At the DFT (PBE) level, MnFeW2Si4 in Pmm2, #25 ((1,1) superlattice) (remark: doubtful: it includes the strain energy of another functional's geometry) shows an E_form of -0.03 eV per atom.
According to DFT-LDA, AlGaPSb in Pm, #6 ((1,1) superlattice) has an E_form of -0.27 eV per atom.
At the PW91 level, Ca4AsPO in I4mm, #107 ((3,3) superlattice) (remark: doubtful: it includes the strain energy of another functional's geometry) shows an E_form of -1.83 eV per atom.
According to r2SCAN+D3(BJ), TaMoS4 in Cm has an E_form of -1.17 eV per atom.
At the WC level, Ti2TaNbRu4 in P4/mmm (remark: doubtful: it includes the strain energy of another functional's geometry) shows an E_form of -0.49 eV per atom.
According to MACE-MPA-0 (machine-learned potential), YNbO4 in P2/c, #13 has an E_form of -3.27 eV per atom.
According to DFT-LDA, PtSTe in P3m1, #156 (remark: doubtful: it includes the strain energy of another functional's geometry) has an E_form of -0.45 eV per atom.
According to r2SCAN meta-GGA, TaNbW2Ge2Si6 in Pc (2 + 2 superlattice) has an E_form of -0.27 eV per atom.
According to DFT-LDA, ZnO in P4/nmm, #129 (remark: doubtful: it includes the strain energy of another functional's geometry) has an E_form of -1.21 eV per atom. Experiment gives ZnO (P63mc) a formation enthalpy of -1.803 eV/atom (powder, 298 K, inactive, BET 0.5 m2/g).
At the r2SCAN meta-GGA level, BaNi2As2 in C2/m, #12 (remark: doubtful: it includes the strain energy of another functional's geometry) shows an E_form of -0.73 eV per atom.
At the vdW-DF-cx level, TiAlW4 in Cmme, #67 ((2,2) superlattice) (remark: doubtful: it includes the strain energy of another functional's geometry) shows an E_form of 0.00 eV per atom.
According to DFT (PBEsol), Sc2TaNbRu2Fe2 in Pma2, #28 ((2,2) superlattice) has an E_form of -0.37 eV per atom.